Compound; Symmetry; Case; Method; Remark; Result
Ga4MnO8Zn; F-43m; +2% biaxial strain in the (111) plane; r²SCAN; doubtful; direction-averaged hole mass mh (harmonic mean) 2.028 m_e
HfIr2Sc; P42/mmc; +2.4% uniaxial strain along [100]; r²SCAN; doubtful; E_strained − E_unstrained -7.615 meV per atom